compound & symmetry & system & functional & result \\
\hline
Ba$_2$ZnUO$_6$ & Fm$\bar{3}$m & - & r2SCAN+rVV10 & net magnetic moment μ 0.00 μB/atom \\
PdAu$_6$ (10$\bar{1}$0) surface & R$\bar{3}$m & - & PBEsol & surface energy σ 1.21 J/m² \\
orthorhombic LaScO3 & Pnma & (100) surface & r2SCAN & EA (semi-local DFT) 1.69 eV; ionisation potential from a semi-local functional 6.19 eV \\
Sc$_3$MgIr$_4$ & Im$\bar{3}$m & - & r2SCAN & V/N 16.1 Å³ per atom \\